Relaxed structures from a DFT study of interstitial Cr in HfZrO4 (P-1)

They can include metastable forms and reference structures, such as a clean host or a free molecule. Learned potentials proposed many of the starting structures, and made any amorphous part.

A periodic cell (CrHf12O48Zr12, charge +1, net moment 3 μB), relaxed in DD-RSH-CAM with forces of up to 0.11 eV/Å left:
73
Lattice="-6.0065 5.1987 -5.2178 -6.0416 -5.2094 -5.2139 -3.3502 0.0228 10.493" pbc="T T T"
O -8.542 -0.897 -7.049
Zr -10.242 0.214 -6.716
Hf -7.381 -2.405 -6.292
Hf -7.339 2.798 -6.282
O -9.058 1.715 -5.997
O -10.922 -1.28 -5.328
O -6.245 -3.953 -5.082
O -11.362 1.267 -5.072
O -6.254 1.267 -5.122
O -8.12 -1.729 -4.427
O -8.087 3.482 -4.41
Hf -9.826 -2.822 -4.117
Hf -9.796 2.381 -4.116
Zr -12.042 -0.225 -3.684
Zr -6.919 -0.23 -3.708
O -8.604 0.882 -3.39
O -10.469 -1.355 -2.716
O -5.328 -1.341 -2.739
O -5.339 3.866 -2.717
O -5.808 -3.855 -2.467
O -10.903 1.332 -2.469
O -5.762 1.348 -2.495
O -12.746 -0.873 -1.775
O -7.633 -0.898 -1.815
O -2.482 -0.877 -1.795
O -7.638 4.315 -1.796
Zr -9.327 0.208 -1.506
Zr -4.226 0.198 -1.515
Zr -14.427 0.223 -1.431
Hf -6.451 -2.388 -1.065
Hf -6.447 2.815 -1.071
O -8.158 -3.482 -0.756
O -8.156 1.715 -0.777
O -3.041 1.702 -0.8
O -10.033 -1.258 -0.101
O -4.889 -1.263 -0.108
O -10.477 1.273 0.126
O -5.346 1.262 0.14
O -12.37 -1.713 0.819
O -7.195 -1.704 0.832
O -7.184 3.482 0.811
Hf -8.896 -2.805 1.11
Hf -8.904 2.399 1.095
Zr -11.206 -0.211 1.525
Zr -6.012 -0.2 1.546
Zr -0.909 -0.21 1.537
O -7.753 0.875 1.825
O -2.603 0.896 1.847
O -7.736 -4.315 1.866
O -12.888 0.883 1.867
O -9.628 -1.341 2.495
O -4.473 -1.349 2.527
O -9.462 3.828 2.593
O -10.131 1.393 2.713
O -10 -3.848 2.815
O -4.909 1.339 2.77
O -6.766 -0.862 3.502
Zr -8.65 0.209 3.6
Zr -3.317 0.229 3.74
Hf -5.517 -2.443 4.168
Hf -5.526 2.844 4.152
O -7.275 1.738 4.447
O -7.258 -3.475 4.492
O -9.17 -1.281 5.135
O -3.982 -1.27 5.153
O -9.116 3.947 5.18
Cr -6.792 0.012 5.262
O -4.416 1.302 5.389
O -6.311 -1.715 6.077
Hf -8.06 -2.823 6.372
Hf -8.07 2.465 6.357
Zr -4.937 -0.187 6.924
O -6.82 0.885 7.023

A periodic cell (CrHf12O48Zr12, charge -1, net moment 1 μB), relaxed in DD-RSH-CAM with forces of up to 0.16 eV/Å left:
73
Lattice="-6.0065 5.1987 -5.2178 -6.0416 -5.2094 -5.2139 -3.3502 0.0228 10.493" pbc="T T T"
O -8.554 -0.892 -7.05
Zr -10.248 0.21 -6.725
Hf -7.395 -2.408 -6.307
Hf -7.333 2.801 -6.305
O -9.094 1.73 -6.016
O -10.911 -1.275 -5.332
O -6.389 1.318 -5.151
O -6.257 -3.973 -5.07
O -11.374 1.263 -5.069
O -8.132 -1.724 -4.431
O -8.117 3.507 -4.423
Hf -9.816 -2.828 -4.109
Hf -9.802 2.384 -4.12
Zr -12.037 -0.222 -3.676
Zr -6.872 -0.221 -3.729
O -8.591 0.908 -3.394
O -5.307 -1.359 -2.738
O -10.46 -1.346 -2.717
O -5.353 3.837 -2.712
O -5.818 -3.865 -2.466
O -5.765 1.32 -2.502
O -10.888 1.36 -2.475
O -12.723 -0.85 -1.763
O -7.626 -0.899 -1.833
O -2.49 -0.878 -1.803
O -7.652 4.288 -1.793
Zr -9.32 0.232 -1.518
Zr -4.209 0.188 -1.524
Zr -14.435 0.217 -1.413
Hf -6.465 -2.385 -1.074
Hf -6.441 2.813 -1.066
Hf -11.56 -2.351 -1.05
O -8.15 -3.487 -0.752
O -8.125 1.689 -0.763
O -3.04 1.69 -0.785
O -4.899 -1.265 -0.11
O -10.02 -1.236 -0.112
O -10.465 1.271 0.115
O -5.339 1.262 0.138
O -12.37 -1.708 0.813
O -7.198 -1.693 0.814
O -7.146 3.465 0.832
Hf -8.885 -2.803 1.124
Hf -8.908 2.395 1.122
Zr -11.198 -0.205 1.507
Zr -6.029 -0.191 1.554
Zr -0.918 -0.232 1.552
O -7.746 0.875 1.835
O -7.725 -4.319 1.867
O -12.909 0.865 1.857
O -2.612 0.897 1.863
O -9.671 -1.355 2.475
O -4.47 -1.322 2.529
O -9.409 3.81 2.631
O -10.181 1.406 2.681
O -9.957 -3.832 2.837
O -4.932 1.359 2.766
O -6.844 -0.894 3.471
Zr -8.666 0.202 3.623
Zr -3.371 0.216 3.762
Hf -5.508 -2.363 4.202
O -7.265 1.756 4.439
O -7.258 -3.477 4.497
O -9.215 -1.339 5.124
O -3.84 -1.322 5.188
O -9.127 3.95 5.194
Cr -6.78 0.014 5.255
O -4.378 1.362 5.402
O -6.321 -1.729 6.082
Hf -8.074 2.389 6.323
Hf -8.065 -2.834 6.358
Zr -4.917 -0.183 6.908
O -6.746 0.914 7.047

A periodic cell (CrHf12O48Zr12, charge -2, net moment 2 μB), relaxed in DD-RSH-CAM with forces of up to 0.15 eV/Å left:
73
Lattice="-6.0065 5.1987 -5.2178 -6.0416 -5.2094 -5.2139 -3.3502 0.0228 10.493" pbc="T T T"
O -8.534 -0.908 -6.998
Zr -10.245 0.169 -6.691
Hf -7.37 2.809 -6.334
Hf -7.325 -2.37 -6.245
O -9.143 1.752 -6.034
O -10.918 -1.277 -5.293
O -6.488 1.386 -5.163
O -6.282 -3.986 -5.053
O -11.383 1.266 -5.039
O -8.086 -1.718 -4.404
O -8.157 3.531 -4.436
Hf -9.777 -2.802 -4.066
Hf -9.816 2.394 -4.094
Zr -6.838 -0.163 -3.667
Zr -12.056 -0.213 -3.642
O -8.624 0.961 -3.335
O -5.28 -1.431 -2.671
O -10.463 -1.334 -2.689
O -5.379 3.816 -2.695
O -5.824 -3.917 -2.429
O -5.809 1.329 -2.361
O -10.944 1.358 -2.439
O -7.638 -0.896 -1.765
O -2.499 -0.825 -1.795
O -7.671 4.283 -1.782
O -12.728 -0.813 -1.748
Zr -9.336 0.229 -1.491
Zr -14.497 0.193 -1.442
Zr -4.202 0.263 -1.443
Hf -6.453 -2.379 -1.047
Hf -6.45 2.819 -1.036
O -8.151 -3.492 -0.734
O -8.155 1.713 -0.73
O -2.995 1.718 -0.723
O -10.005 -1.264 -0.066
O -4.921 -1.231 -0.071
O -10.472 1.245 0.137
O -5.306 1.296 0.204
O -7.202 3.51 0.839
O -12.339 -1.737 0.851
O -7.201 -1.712 0.85
Hf -8.912 -2.799 1.145
Hf -8.936 2.386 1.136
Zr -11.154 -0.255 1.561
Zr -0.914 -0.269 1.553
Zr -6.023 -0.2 1.592
O -7.702 0.925 1.837
O -7.749 -4.316 1.868
O -12.908 0.749 1.889
O -2.587 0.904 1.891
O -9.61 -1.344 2.538
O -4.457 -1.332 2.537
O -9.442 3.818 2.613
O -10.132 1.383 2.701
O -9.994 -3.813 2.842
O -4.899 1.351 2.803
O -6.762 -0.894 3.477
Zr -8.531 0.267 3.708
Zr -3.339 0.233 3.767
Hf -5.588 -2.401 4.205
Hf -5.575 2.835 4.198
O -7.34 1.904 4.375
O -7.299 -3.516 4.512
O -3.995 -1.271 5.14
O -9.058 -1.33 5.195
O -9.163 3.967 5.187
O -4.403 1.305 5.385
Cr -7.534 -0.347 6.071
O -6.271 -1.915 6.17
Hf -8.112 2.322 6.282
Hf -8.057 -2.975 6.424
Zr -4.995 -0.174 6.862
O -6.734 1.023 7.176

A periodic cell (CrHf12O48Zr12, charge -3, net moment 1 μB), relaxed in DD-RSH-CAM:
73
Lattice="-6.0065 5.1987 -5.2178 -6.0416 -5.2094 -5.2139 -3.3502 0.0228 10.493" pbc="T T T"
O -8.535 -0.885 -7.015
Zr -10.262 0.165 -6.71
Hf -7.37 2.797 -6.353
Hf -7.358 -2.372 -6.251
O -9.156 1.755 -6.055
O -10.932 -1.278 -5.313
O -6.486 1.368 -5.194
O -6.295 -3.992 -5.074
O -11.399 1.247 -5.06
O -8.101 -1.717 -4.409
O -8.158 3.508 -4.447
Hf -9.792 -2.839 -4.127
Hf -9.839 2.398 -4.117
Zr -12.065 -0.226 -3.668
Zr -6.858 -0.164 -3.668
O -8.654 0.948 -3.355
O -5.34 -1.505 -2.682
O -10.482 -1.35 -2.712
O -5.369 3.825 -2.716
O -10.965 1.36 -2.457
O -5.841 -3.952 -2.444
O -5.876 1.364 -2.418
O -7.658 -0.889 -1.764
O -12.736 -0.804 -1.772
O -2.484 -0.845 -1.832
O -7.68 4.277 -1.802
Zr -14.51 0.191 -1.469
Zr -9.35 0.231 -1.513
Zr -4.218 0.207 -1.515
Hf -6.468 -2.387 -1.057
Hf -6.447 2.797 -1.059
O -8.187 1.722 -0.75
O -3.01 1.781 -0.751
O -8.164 -3.503 -0.748
O -10.01 -1.262 -0.087
O -4.959 -1.295 -0.035
O -10.492 1.247 0.125
O -5.404 1.321 0.178
O -12.348 -1.697 0.805
O -7.242 -1.71 0.837
O -7.225 3.515 0.825
Hf -8.932 -2.804 1.131
Hf -8.936 2.376 1.126
Zr -0.921 -0.283 1.538
Zr -11.158 -0.249 1.551
Zr -6.026 -0.204 1.557
O -7.757 -4.314 1.848
O -7.719 0.913 1.823
O -12.908 0.765 1.875
O -2.586 0.898 1.872
O -9.618 -1.348 2.529
O -4.458 -1.335 2.53
O -9.446 3.815 2.591
O -10.121 1.374 2.693
O -9.999 -3.816 2.824
O -4.906 1.335 2.771
O -6.762 -0.9 3.451
Zr -3.347 0.225 3.741
Zr -8.504 0.264 3.736
Hf -5.6 -2.401 4.187
Hf -5.575 2.842 4.166
O -7.352 1.934 4.323
O -7.315 -3.515 4.487
O -4.016 -1.267 5.119
O -9.06 -1.323 5.203
O -9.174 3.964 5.164
O -4.428 1.31 5.347
O -6.291 -1.905 6.142
Cr -7.575 -0.344 6.191
Hf -8.101 2.317 6.261
Hf -8.081 -2.98 6.402
Zr -5.01 -0.173 6.832
O -6.681 1.103 7.117

A periodic cell (CrHf12O48Zr12, charge -4), relaxed in DD-RSH-CAM with forces of up to 0.14 eV/Å left:
73
Lattice="-6.0065 5.1987 -5.2178 -6.0416 -5.2094 -5.2139 -3.3502 0.0228 10.493" pbc="T T T"
O -8.548 -0.902 -7.002
Zr -10.258 0.168 -6.709
Hf -7.359 2.79 -6.365
Hf -7.366 -2.398 -6.266
O -9.16 1.759 -6.058
O -10.923 -1.26 -5.301
O -6.505 1.361 -5.173
O -6.322 -4.009 -5.075
O -11.402 1.265 -5.054
O -8.09 -1.72 -4.419
O -8.152 3.485 -4.419
Hf -4.735 -3.021 -4.088
Hf -9.796 -2.834 -4.13
Hf -9.849 2.41 -4.107
Zr -6.82 -0.145 -3.697
Zr -6.942 4.902 -3.674
Zr -12.056 -0.2 -3.648
O -8.664 0.938 -3.377
O -5.295 -1.463 -2.723
O -10.484 -1.337 -2.705
O -5.38 3.832 -2.702
O -5.849 -3.935 -2.451
O -10.944 1.417 -2.432
O -5.936 1.393 -2.42
O -7.657 -0.885 -1.829
O -12.733 -0.779 -1.761
O -7.696 4.277 -1.792
O -2.417 -0.797 -1.728
Zr -4.195 0.188 -1.709
Zr -14.532 0.191 -1.469
Zr -9.361 0.272 -1.51
Hf -6.494 -2.375 -1.084
Hf -6.447 2.817 -1.04
O -8.154 -3.523 -0.759
O -3.028 1.75 -0.754
O -8.162 1.704 -0.724
O -4.947 -1.273 -0.097
O -10.006 -1.237 -0.098
O -10.484 1.251 0.156
O -5.371 1.327 0.171
O -7.271 -1.674 0.706
O -12.329 -1.713 0.803
O -7.202 3.52 0.851
Hf -8.929 -2.801 1.138
Hf -8.929 2.365 1.164
Zr -6.033 -0.216 1.49
Zr -11.136 -0.243 1.566
O -7.683 0.913 1.847
O -7.736 -4.286 1.861
O -12.922 0.723 1.882
O -2.604 0.897 1.873
O -9.638 -1.359 2.538
O -4.468 -1.277 2.522
O -9.473 3.829 2.573
O -10.073 1.342 2.725
O -9.991 -3.832 2.816
O -4.929 1.348 2.776
O -6.912 -1.12 3.167
Zr -8.326 0.206 3.845
Zr -3.387 0.225 3.752
Hf -5.564 2.857 4.169
Hf -5.67 -2.274 4.286
O -7.396 1.991 4.271
O -7.331 -3.516 4.524
O -3.954 -1.307 5.15
O -9.053 -1.343 5.212
O -9.174 3.952 5.167
O -4.393 1.363 5.352
Hf -8.1 2.288 6.234
O -6.262 -2.006 6.294
Cr -7.553 -0.41 6.329
Zr -5.154 -0.199 6.767
O -6.656 1.159 7.161

A periodic cell (CrHf12O48Zr12, charge -4), relaxed in DD-RSH-CAM:
73
Lattice="-6.0065 5.1987 -5.2178 -6.0416 -5.2094 -5.2139 -3.3502 0.0228 10.493" pbc="T T T"
O -8.536 -0.882 -7.009
Zr -10.257 0.168 -6.703
Hf -7.369 2.81 -6.356
Hf -7.352 -2.372 -6.258
O -9.157 1.755 -6.046
O -10.923 -1.277 -5.316
O -6.492 1.369 -5.191
O -6.306 -3.989 -5.063
O -11.392 1.244 -5.049
O -8.099 -1.721 -4.412
O -8.162 3.507 -4.438
Hf -4.733 -3.007 -4.085
Hf -9.793 -2.843 -4.129
Hf -9.844 2.399 -4.105
Zr -12.06 -0.222 -3.654
Zr -6.848 -0.166 -3.676
O -8.649 0.949 -3.362
O -5.343 -1.509 -2.682
O -10.477 -1.349 -2.717
O -5.372 3.823 -2.709
O -5.847 -3.956 -2.437
O -10.944 1.386 -2.441
O -5.877 1.367 -2.427
O -7.665 -0.898 -1.788
O -12.734 -0.799 -1.767
O -2.477 -0.849 -1.816
O -7.69 4.261 -1.804
Zr -14.507 0.201 -1.463
Zr -9.355 0.244 -1.503
Zr -4.203 0.198 -1.528
Hf -6.486 -2.386 -1.058
Hf -6.445 2.798 -1.057
O -3.007 1.784 -0.755
O -8.153 -3.536 -0.733
O -8.16 1.694 -0.74
O -10.015 -1.24 -0.098
O -4.962 -1.305 -0.037
O -10.489 1.244 0.135
O -5.397 1.319 0.165
O -12.361 -1.684 0.801
O -7.266 -1.695 0.79
O -7.201 3.513 0.835
Hf -8.939 -2.83 1.133
Hf -8.938 2.391 1.133
Zr -11.161 -0.247 1.535
Zr -6.043 -0.212 1.545
Zr -0.932 -0.284 1.554
O -7.713 0.919 1.823
O -7.715 -4.288 1.88
O -12.917 0.76 1.885
O -2.594 0.901 1.886
O -9.641 -1.345 2.513
O -4.471 -1.314 2.535
O -9.436 3.819 2.606
O -10.13 1.379 2.693
O -9.987 -3.81 2.832
O -4.933 1.337 2.756
O -6.849 -0.972 3.357
Zr -8.506 0.255 3.716
Zr -3.389 0.214 3.76
Hf -5.6 -2.339 4.226
Hf -5.574 2.841 4.165
O -7.355 1.926 4.325
O -7.311 -3.522 4.512
O -3.9 -1.352 5.128
O -9.054 -1.33 5.204
O -9.179 3.971 5.173
O -4.434 1.403 5.323
O -6.285 -1.934 6.167
Cr -7.547 -0.346 6.177
Hf -8.111 2.316 6.261
Zr -5.013 -0.172 6.778
O -6.68 1.122 7.111

A periodic cell (CrHf12O48Zr12, net moment 4 μB), relaxed in DD-RSH-CAM with forces of up to 0.16 eV/Å left:
73
Lattice="-6.0065 5.1987 -5.2178 -6.0416 -5.2094 -5.2139 -3.3502 0.0228 10.493" pbc="T T T"
O -8.547 -0.893 -7.044
Zr -10.242 0.215 -6.722
Hf -7.389 -2.412 -6.304
Hf -7.326 2.794 -6.297
O -9.07 1.721 -6.005
O -10.921 -1.279 -5.33
O -6.255 -3.968 -5.084
O -11.363 1.267 -5.07
O -6.306 1.286 -5.114
O -8.138 -1.727 -4.426
O -8.096 3.492 -4.414
Hf -9.827 -2.825 -4.115
Hf -9.794 2.387 -4.12
Zr -12.042 -0.227 -3.679
Zr -6.909 -0.234 -3.717
O -8.605 0.886 -3.394
O -10.464 -1.353 -2.716
O -5.32 -1.348 -2.742
O -5.343 3.856 -2.714
O -5.814 -3.858 -2.466
O -10.9 1.341 -2.473
O -5.763 1.34 -2.497
O -12.729 -0.855 -1.763
O -7.63 -0.898 -1.821
O -2.48 -0.878 -1.802
O -7.637 4.312 -1.793
Zr -9.324 0.217 -1.508
Zr -4.217 0.187 -1.519
Zr -14.444 0.213 -1.436
Hf -6.451 -2.386 -1.067
Hf -6.448 2.811 -1.066
O -8.139 -3.483 -0.756
O -8.146 1.706 -0.772
O -3.046 1.696 -0.797
O -4.889 -1.264 -0.109
O -10.022 -1.243 -0.099
O -10.476 1.278 0.117
O -5.347 1.263 0.14
O -12.36 -1.717 0.834
O -7.19 -1.697 0.829
O -7.173 3.476 0.819
Hf -8.888 -2.799 1.121
Hf -8.916 2.403 1.111
Zr -11.191 -0.203 1.528
Zr -0.912 -0.218 1.54
Zr -6.02 -0.189 1.55
O -7.756 0.876 1.833
O -7.731 -4.318 1.861
O -12.905 0.867 1.856
O -2.606 0.896 1.853
O -9.644 -1.354 2.493
O -4.473 -1.341 2.529
O -9.41 3.82 2.613
O -10.182 1.4 2.694
O -9.984 -3.834 2.817
O -4.917 1.346 2.773
O -6.767 -0.859 3.502
Zr -8.657 0.213 3.621
Zr -3.327 0.233 3.749
Hf -5.518 -2.431 4.173
Hf -5.522 2.851 4.166
O -7.268 -3.471 4.476
O -7.255 1.756 4.457
O -9.219 -1.312 5.136
O -3.93 -1.287 5.145
O -9.116 3.943 5.19
Cr -6.793 0.011 5.262
O -4.368 1.333 5.389
O -6.332 -1.733 6.066
Hf -8.064 -2.829 6.359
Hf -8.068 2.452 6.352
Zr -4.929 -0.192 6.904
O -6.819 0.88 7.022

A periodic cell (CrHf12O48Zr12, charge -1, net moment 3 μB), relaxed in DD-RSH-CAM:
73
Lattice="-6.0065 5.1987 -5.2178 -6.0416 -5.2094 -5.2139 -3.3502 0.0228 10.493" pbc="T T T"
O -8.548 -0.886 -7.037
Zr -10.241 0.215 -6.721
Hf -7.396 -2.419 -6.311
Hf -7.322 2.803 -6.301
O -9.071 1.722 -6.004
O -10.91 -1.275 -5.333
O -6.264 -3.971 -5.072
O -11.365 1.264 -5.069
O -6.317 1.287 -5.108
O -8.147 -1.728 -4.43
O -8.112 3.503 -4.425
Hf -9.835 -2.831 -4.11
Hf -9.807 2.387 -4.117
Zr -12.031 -0.224 -3.667
Zr -6.91 -0.235 -3.718
O -8.598 0.895 -3.396
O -10.459 -1.346 -2.716
O -5.324 -1.348 -2.749
O -5.343 3.853 -2.709
O -5.816 -3.86 -2.464
O -5.751 1.33 -2.5
O -10.884 1.368 -2.471
O -7.64 -0.898 -1.834
O -2.473 -0.882 -1.833
O -7.647 4.293 -1.789
O -12.716 -0.837 -1.743
Zr -9.338 0.236 -1.503
Zr -4.201 0.173 -1.54
Zr -14.438 0.227 -1.417
Hf -6.476 -2.393 -1.077
Hf -6.447 2.815 -1.063
O -8.124 1.686 -0.761
O -3.047 1.688 -0.804
O -8.147 -3.489 -0.746
O -4.887 -1.27 -0.125
O -10.025 -1.222 -0.103
O -5.34 1.25 0.132
O -10.469 1.283 0.121
O -12.366 -1.715 0.841
O -7.187 -1.691 0.802
O -7.126 3.448 0.848
Hf -8.868 -2.802 1.139
Hf -8.905 2.397 1.139
Zr -11.185 -0.195 1.518
Zr -6.026 -0.19 1.55
Zr -0.933 -0.222 1.567
O -7.757 0.852 1.824
O -7.718 -4.323 1.875
O -12.91 0.863 1.855
O -2.628 0.893 1.862
O -9.678 -1.373 2.481
O -4.466 -1.323 2.524
O -9.396 3.828 2.635
O -10.203 1.42 2.69
O -4.962 1.369 2.75
O -9.977 -3.851 2.828
O -6.866 -0.909 3.444
Zr -8.667 0.192 3.595
Zr -3.417 0.211 3.777
Hf -5.497 -2.339 4.209
Hf -5.521 2.853 4.17
O -7.264 1.765 4.449
O -7.266 -3.457 4.49
O -9.238 -1.318 5.139
O -3.775 -1.334 5.202
Cr -6.783 0.013 5.202
O -9.116 3.94 5.202
O -4.346 1.395 5.423
O -6.335 -1.718 6.073
Hf -8.067 2.439 6.35
Hf -8.067 -2.828 6.354
Zr -4.888 -0.207 6.843
O -6.8 0.866 6.989

A periodic cell (CrHf12O48Zr12, charge -1, net moment 1 μB), relaxed in DD-RSH-CAM with forces of up to 0.17 eV/Å left:
73
Lattice="-6.0065 5.1987 -5.2178 -6.0416 -5.2094 -5.2139 -3.3502 0.0228 10.493" pbc="T T T"
O -8.548 -0.88 -7.035
Zr -10.248 0.213 -6.725
Hf -7.395 -2.409 -6.311
Hf -7.318 2.79 -6.287
O -9.076 1.721 -6.006
O -10.913 -1.275 -5.332
O -6.258 -3.967 -5.071
O -11.373 1.263 -5.075
O -6.318 1.296 -5.114
O -8.14 -1.729 -4.424
O -8.105 3.491 -4.416
Hf -9.832 -2.835 -4.115
Hf -9.806 2.384 -4.12
Zr -12.036 -0.222 -3.674
Zr -6.91 -0.235 -3.719
O -8.596 0.891 -3.398
O -10.455 -1.349 -2.721
O -5.322 -1.345 -2.748
O -5.337 3.851 -2.709
O -5.819 -3.86 -2.468
O -5.763 1.333 -2.502
O -10.885 1.358 -2.478
O -7.634 -0.895 -1.828
O -2.482 -0.884 -1.796
O -12.709 -0.829 -1.751
O -7.65 4.287 -1.793
Zr -9.336 0.235 -1.509
Zr -4.217 0.183 -1.534
Zr -14.439 0.226 -1.419
Hf -11.559 -2.35 -1.054
Hf -6.48 -2.399 -1.076
Hf -6.447 2.816 -1.068
O -8.176 -3.479 -0.754
O -8.13 1.689 -0.766
O -3.05 1.695 -0.806
O -4.901 -1.274 -0.127
O -10.022 -1.232 -0.105
O -5.344 1.249 0.125
O -10.467 1.268 0.122
O -12.364 -1.702 0.832
O -7.203 -1.706 0.807
O -7.138 3.454 0.841
Hf -8.897 -2.812 1.123
Hf -8.907 2.394 1.135
Zr -11.188 -0.195 1.522
Zr -6.037 -0.202 1.547
Zr -0.929 -0.224 1.563
O -7.75 0.866 1.825
O -2.622 0.893 1.849
O -7.736 -4.332 1.857
O -12.908 0.873 1.855
O -9.669 -1.358 2.482
O -4.464 -1.331 2.503
O -10.188 1.402 2.7
O -4.947 1.366 2.744
O -9.372 3.794 2.665
O -9.964 -3.824 2.837
O -6.845 -0.893 3.435
Zr -8.656 0.195 3.624
Zr -3.41 0.195 3.765
Hf -5.488 -2.348 4.197
O -7.256 1.776 4.444
O -7.259 -3.457 4.487
O -9.232 -1.32 5.141
O -3.823 -1.335 5.211
Cr -6.696 0.038 5.193
O -9.118 3.95 5.212
O -4.414 1.364 5.405
O -6.325 -1.704 6.055
Hf -8.056 -2.818 6.346
Hf -8.056 2.43 6.35
Zr -4.898 -0.205 6.935
O -6.798 0.882 7.014

A periodic cell (CrHf12O48Zr12, charge -4), relaxed in HSE06:
73
Lattice="-6.0065 5.1987 -5.2178 -6.0416 -5.2094 -5.2139 -3.3502 0.0228 10.493" pbc="T T T"
O -8.536 -0.889 -6.998
Zr -10.262 0.17 -6.715
Hf -7.362 2.812 -6.36
Hf -7.363 -2.395 -6.258
O -9.166 1.772 -6.071
O -10.909 -1.268 -5.298
O -6.505 1.347 -5.197
O -6.318 -4.001 -5.083
O -11.411 1.253 -5.064
O -8.092 -1.737 -4.395
O -8.146 3.482 -4.417
Hf -9.799 -2.846 -4.128
Hf -9.847 2.403 -4.116
Zr -6.833 -0.162 -3.681
Zr -6.923 4.907 -3.666
Zr -12.048 -0.214 -3.649
O -8.672 0.925 -3.39
O -5.329 -1.5 -2.692
O -10.467 -1.35 -2.697
O -5.353 3.826 -2.7
O -5.86 -3.95 -2.455
O -10.958 1.399 -2.448
O -5.942 1.398 -2.438
O -7.656 -0.879 -1.781
O -2.446 -0.811 -1.753
O -7.676 4.28 -1.779
O -12.719 -0.765 -1.743
Zr -4.223 0.197 -1.634
Zr -14.52 0.201 -1.467
Zr -9.354 0.257 -1.506
Hf -6.483 -2.388 -1.068
Hf -6.441 2.812 -1.047
O -8.171 -3.509 -0.761
O -3.02 1.764 -0.753
O -8.171 1.717 -0.745
O -4.942 -1.284 -0.066
O -9.991 -1.243 -0.086
O -10.501 1.249 0.14
O -5.386 1.309 0.155
O -12.337 -1.711 0.805
O -7.247 -1.717 0.783
O -7.181 3.488 0.872
Hf -8.94 -2.813 1.139
Hf -8.933 2.375 1.152
Zr -6.039 -0.213 1.523
Zr -11.143 -0.249 1.554
O -7.748 -4.315 1.844
O -7.723 0.888 1.815
O -12.912 0.747 1.867
O -2.611 0.878 1.865
O -9.618 -1.349 2.543
O -4.456 -1.313 2.537
O -9.47 3.834 2.581
O -10.101 1.361 2.714
O -10.002 -3.821 2.811
O -4.946 1.342 2.756
O -6.856 -0.997 3.311
Zr -8.438 0.249 3.799
Zr -3.391 0.217 3.755
Hf -5.597 -2.312 4.237
Hf -5.561 2.854 4.162
O -7.379 1.979 4.255
O -7.327 -3.487 4.488
O -9.063 -1.324 5.213
O -3.89 -1.33 5.152
O -9.163 3.957 5.17
O -4.429 1.378 5.341
O -6.259 -1.947 6.218
Hf -8.097 2.286 6.231
Cr -7.582 -0.385 6.3
Hf -8.077 -2.978 6.386
Zr -5.107 -0.184 6.762
O -6.669 1.15 7.154

A periodic cell (CrHf12O48Zr12, net moment 2 μB), relaxed in HSE06 with forces of up to 0.11 eV/Å left:
73
Lattice="-6.0065 5.1987 -5.2178 -6.0416 -5.2094 -5.2139 -3.3502 0.0228 10.493" pbc="T T T"
O -8.527 -0.86 -7.014
Zr -10.247 0.217 -6.725
Hf -7.383 -2.407 -6.307
Hf -7.319 2.788 -6.291
O -9.084 1.744 -6.023
O -10.91 -1.274 -5.318
O -6.268 -3.963 -5.091
O -11.379 1.264 -5.082
O -6.305 1.282 -5.117
O -8.118 -1.751 -4.399
O -8.08 3.464 -4.384
Hf -9.831 -2.822 -4.115
Hf -9.801 2.385 -4.117
Zr -12.041 -0.229 -3.675
Zr -6.902 -0.233 -3.712
O -8.622 0.859 -3.418
O -10.45 -1.359 -2.706
O -5.305 -1.349 -2.73
O -5.325 3.855 -2.702
O -5.828 -3.852 -2.477
O -10.917 1.341 -2.485
O -5.78 1.342 -2.5
O -7.615 -0.873 -1.794
O -2.465 -0.862 -1.766
O -7.619 4.339 -1.768
O -12.711 -0.831 -1.735
Zr -9.335 0.216 -1.511
Zr -4.219 0.194 -1.519
Zr -14.457 0.216 -1.442
Hf -6.447 -2.388 -1.069
Hf -6.442 2.812 -1.069
O -8.165 -3.457 -0.784
O -8.164 1.731 -0.8
O -3.059 1.723 -0.814
O -4.879 -1.259 -0.1
O -10.01 -1.248 -0.091
O -10.492 1.273 0.107
O -5.36 1.258 0.13
O -7.18 -1.729 0.849
O -7.162 3.451 0.837
O -12.343 -1.744 0.86
Hf -8.904 -2.804 1.121
Hf -8.925 2.403 1.109
Zr -11.184 -0.205 1.532
Zr -6.022 -0.194 1.545
Zr -0.9 -0.217 1.541
O -7.759 -4.354 1.825
O -12.92 0.85 1.828
O -7.773 0.858 1.806
O -2.621 0.871 1.824
O -9.634 -1.359 2.498
O -4.459 -1.343 2.528
O -9.374 3.799 2.633
O -10.199 1.404 2.69
O -9.992 -3.815 2.811
O -4.929 1.347 2.759
O -6.758 -0.849 3.491
Zr -8.664 0.215 3.618
Zr -3.33 0.231 3.742
Hf -5.525 -2.433 4.161
Hf -5.521 2.845 4.166
O -7.285 -3.442 4.448
O -7.265 1.758 4.449
O -9.201 -1.302 5.146
O -3.939 -1.28 5.143
O -9.104 3.947 5.204
Cr -6.764 0.026 5.257
O -4.402 1.311 5.372
O -6.322 -1.725 6.063
Hf -8.062 -2.816 6.352
Hf -8.061 2.446 6.363
Zr -4.911 -0.204 6.936
O -6.818 0.877 7.034
